DFT results

GaN, Mn–Be defect pair (Mn_Ga–Be_i), charge +1, spin 5/2, about Cs symmetry, nucleus: Ga with 4 N at 1.91 to 1.96 Å, 3.18 Å from the atom with the most spin, mean of 2 alike by DD-PBE0 on HSE06 geometries -> quadrupole coupling eQVzz/h of ⁶⁹Ga 9.78 MHz, net spin on the atom (in its Voronoi cell) 0.009 electrons
monoclinic Ga2O3, Mg–Si defect pair (Mg_Ga–Si_Ga), charge +1, spin 1/2, on the Ga site with 4 O at a mean 1.84 Å and the Ga site with 6 O at a mean 2.00 Å, about C1 symmetry, nucleus: Ga with 4 O at 1.81 to 1.92 Å, 1.92 Å from the atom with the most spin by r²SCAN on HSE06 geometries -> quadrupole coupling eQVzz/h of ⁶⁹Ga 31.8 MHz, net spin on the atom (in its Voronoi cell) -0.007 electrons